Crystal	Symmetry	Functional	Result
hexagonal zirconium tungsten nitride ZrWN₂	P6̄m2, no. 187	vdW-DF3-opt1	density of states within about 0.2 eV of the Fermi level 0.397 states/eV per atom; mean Fermi velocity 5.834 10⁵ m/s
hexagonal zirconium platinum antimonide Zr₆PtSb₂	P6̄2m, no. 189	DFT-r2SCAN	lattice constant a 7.849 Å; lattice constant c 3.715 Å; density 8.260 g/cm³; mean distance to the nearest neighbour 2.875 Å; shortest distance from Sb to its first shell of neighbours 2.996 Å; longest distance from Sb to its first shell of neighbours 3.022 Å